Simulation summary

Within PET-MAD-S 1.6+D3(BJ) (machine-learned potential), rhombohedral Ga₄AlN₅ (space group R3m) is found to have a G_H of 115.4 GPa, a Hill-averaged Young's modulus of 289.6 GPa, an elastic stiffness c11 of 387.2 GPa, an elastic stiffness c12 of 119.0 GPa, an elastic stiffness c13 of 83.11 GPa and an elastic stiffness c33 of 422.4 GPa.

Within PET-OMat-S (machine-learned potential), tetragonal Nb₂Pt₃ (space group I4/mmm) is found to have a G_H of 99.58 GPa, a Hill-averaged Young's modulus of 258.9 GPa, an elastic stiffness c11 of 395.6 GPa, an elastic stiffness c12 of 79.71 GPa, an elastic stiffness c13 of 157.9 GPa and an elastic stiffness c33 of 361.7 GPa.

Within MACE-MPA-0 (machine-learned potential), Ba5Bi2OS (space group P4/mmm) is found to have a G_H of 17.66 GPa, a Hill-averaged Young's modulus of 44.19 GPa, an elastic stiffness c11 of 57.03 GPa, an elastic stiffness c12 of 17.60 GPa, an elastic stiffness c13 of 16.19 GPa and an elastic stiffness c33 of 52.40 GPa.

AgIn2SbS2 (space group I-4m2) was studied in PET-MAD-S 1.6 (machine-learned potential), where its G_H equals 13.21 GPa, its Hill-averaged Young's modulus equals 36.33 GPa, its elastic stiffness c11 equals 81.27 GPa, its elastic stiffness c12 equals 29.01 GPa, its elastic stiffness c13 equals 40.95 GPa and its elastic stiffness c33 equals 54.76 GPa.

trigonal Mg₇BeSe₈ (space group P3m1) was studied in PET-OMat-S+D3(BJ) (machine-learned potential), where its G_H equals 16.07 GPa, its Hill-averaged Young's modulus equals 43.72 GPa, its maximum zone-centre vibrational frequency of the computational cell equals 461.4 1/cm, its excess enthalpy over a mechanical mixture of P63mc MgSe and P63mc BeSe equals 24.55 meV per atom, its Hill-averaged Poisson ratio equals 0.360 and its polycrystalline P-wave velocity equals 4.632 km s⁻¹.

Within SevenNet-l3i5+D3(BJ) (machine-learned potential), tetragonal Sc₇AlN₈ (space group I4/mmm) is found to have a G_H of 146.4 GPa, a Hill-averaged Young's modulus of 357.8 GPa, an elastic stiffness c11 of 401.7 GPa, an elastic stiffness c12 of 120.8 GPa, an elastic stiffness c13 of 121.7 GPa and an elastic stiffness c33 of 399.4 GPa.

Sc6ZnGeN8 (space group P-42m) was studied in PBEsol, where its G_H equals 43.13 GPa, its Hill-averaged Young's modulus equals 118.0 GPa, its elastic stiffness c11 equals 186.4 GPa, its elastic stiffness c12 equals 130.3 GPa and its elastic stiffness c13 equals 133.5 GPa.

tetragonal BaSrGa₂Al₂ (space group P4mm) was studied in SevenNet-0 (machine-learned potential), where its G_H equals 10.54 GPa, its Hill-averaged Young's modulus equals 28.22 GPa, its elastic stiffness c11 equals 49.00 GPa, its elastic stiffness c12 equals 24.04 GPa, its elastic stiffness c13 equals 21.76 GPa and its elastic stiffness c33 equals 34.38 GPa.

Pb8SSe6Te (space group Cmmm) was studied in PBEsol, where its G_H equals 29.88 GPa, its Hill-averaged Young's modulus equals 75.46 GPa, its Hill-averaged Poisson ratio equals 0.263, its polycrystalline P-wave velocity equals 3.345 km s⁻¹, its transverse acoustic velocity v_T in polycrystalline form equals 1.897 km s⁻¹ and its Debye characteristic temperature from elastic data equals 205.3 K.

Within PET-MAD-S 1.6 (machine-learned potential), rhombohedral Hg₅S₄Te (space group R3m) is found to have a G_H of 13.14 GPa, a Hill-averaged Young's modulus of 36.21 GPa, an elastic stiffness c11 of 68.91 GPa, an elastic stiffness c12 of 43.78 GPa, an elastic stiffness c13 of 35.30 GPa and an elastic stiffness c33 of 80.55 GPa.

Within PET-OMat-S (machine-learned potential), tetragonal Nb₂FePtSn₂ (space group I4̄2d) is found to have a G_H of 64.60 GPa, a Hill-averaged Young's modulus of 171.7 GPa, an elastic stiffness c11 of 261.2 GPa, an elastic stiffness c12 of 128.4 GPa, an elastic stiffness c13 of 116.1 GPa and an elastic stiffness c33 of 263.8 GPa.

Within SevenNet-l3i5 (machine-learned potential), tetragonal TaSi₂C₃ (space group I4̄m2) is found to have a G_H of 25.69 GPa, a Hill-averaged Young's modulus of 73.41 GPa, an elastic stiffness c11 of 328.3 GPa, an elastic stiffness c12 of 53.34 GPa, an elastic stiffness c13 of 130.0 GPa and an elastic stiffness c33 of 255.2 GPa.

tetragonal MgCaTe₂ (space group P4/mmm) was studied in PET-OMAD-S+D3(BJ) (machine-learned potential), where its G_H equals 30.95 GPa, its Hill-averaged Young's modulus equals 75.35 GPa, its elastic stiffness c11 equals 84.93 GPa, its elastic stiffness c12 equals 37.83 GPa, its elastic stiffness c13 equals 10.76 GPa and its elastic stiffness c33 equals 111.5 GPa.

tetragonal Zr₂RuZn (space group P4/mmm) was studied in PET-OMat-S (machine-learned potential), where its G_H equals 48.92 GPa, its Hill-averaged Young's modulus equals 130.3 GPa, its elastic stiffness c11 equals 208.2 GPa, its elastic stiffness c12 equals 96.01 GPa, its elastic stiffness c13 equals 99.66 GPa and its elastic stiffness c33 equals 165.1 GPa.

Within PET-OMAD-S (machine-learned potential), monoclinic Mg₂Si₂AsP₃ (space group C2) is found to have a G_H of 27.12 GPa, a Hill-averaged Young's modulus of 71.99 GPa, a maximum zone-centre vibrational frequency of the computational cell of 473.3 1/cm, an excess enthalpy over a mechanical mixture of I4̄2d MgSiP₂ and I4̄2d MgSiAs₂ of 1.224 meV per atom, a Hill-averaged Poisson ratio of 0.327 and a polycrystalline P-wave velocity of 6.307 km s⁻¹.

CdZn5STe4Se (space group Cm) was studied in Stillinger-Weber (force field), where its G_H equals 27.28 GPa, its Hill-averaged Young's modulus equals 72.17 GPa, its maximum zone-centre vibrational frequency of the computational cell equals 409.5 1/cm, its excess enthalpy over a mechanical mixture of Cm CdZn₅SSe₅ and Cm CdZn₅STe₅ equals 11.85 meV per atom, its Hill-averaged Poisson ratio equals 0.323 and its polycrystalline P-wave velocity equals 4.361 km s⁻¹.